| formula | space group | system | theory | remark | rate of change of the formation energy with equibiaxial tensile strain in (001), charge +2, Fermi level at the top of the valence band [meV/%] | minimum ∂E$_{form}$/∂ε over orientations, uniaxial tension along [100] with lateral relaxation, charge state +2, Fermi level at E$_v$ [meV/%] | max ∂E$_{form}$/∂ε for [100] uniaxial stress, tension positive, maximum taken over orientations, charge state q = +2, ε$_F$ = VBM [meV/%] |
|---|---|---|---|---|---|---|---|
| α-quartz SiO2 | P3221 | N on O's site next to Zr on Si's site, in its lowest form at each charge | HSE06 hybrid DFT | the supercell may bias an open shell's anisotropy; depends on the cell's size; not checked against measurements | -45 | -103 | 79 |